Calculated properties

At the rev-vdW-DF2//r2SCAN+rVV10 level, the reaction GeH4(g) + Cl* → GeH3* + HCl(g) (exchange with a surface group; the two bonds swap partners) at a surface Si atom that is rebonded to a step on chlorine-terminated Si(001)-2×1 surface with SB steps in the rebonded configuration (cell cross-section 4.73 nm² parallel to the surface) (remark: not checked against measurements) shows a binding energy before reaction (negative if bound) of -0.22 eV, a reaction energy from separated reactants to separated products of 0.44 eV, an energy of reaction from isolated reactants to adsorbed products, before any product desorbs of 0.43 eV and an energy required to desorb the gaseous product of 0.01 eV.
According to rev-vdW-DF2//r2SCAN+rVV10, the etch step (*O)2SiF2 + COF2(g) → (*O)SiF3 + *OCOF (COF2 breaking the Si-O back bond; once the site has reacted with 1 HF) on F-terminated α-cristobalite SiO2(101) (4.9 F nm⁻²) (computational cell spanning 1.63 nm² in the surface plane) (remark: not checked against measurements) has a binding energy of the reactant to the surface (negative if bound) of -0.22 eV, a ΔE (separated reactants → product) of -0.12 eV and an energy of reaction from isolated reactants to product at the most favorable site sampled of -0.38 eV.